First-principles data

Formula; Case; Method; Remark; Core-level Ir 4f7/2 binding energy (from the Fermi level, calibrated to one measured line) [eV]; Core-level Ir 4f7/2 binding-energy shift (relative to the substrate's own line) [eV]; Initial-state part of the Ir 4f7/2 shift (relative to the substrate's own line) [eV]; Final-state (screening) part of the Ir 4f7/2 shift (relative to the substrate's own line) [eV]
bare (111)-oriented iridium surface; "surface Ir atom (bonded to 9 Ir, and to C and Al of the adsorbate; 0.2 Å above the adsorbate-free surface's top heavy atom) beside the adsorbed product of the step AlHMe2 → AlMe2* + H*, areal coverage of 0.98 per square nanometer"; r2SCAN ΔSCF on r2SCAN+rVV10 geometries; "its lab check passed, but had no case like this; the product may have lower forms"; 60.58; -0.23; -0.41; 0.18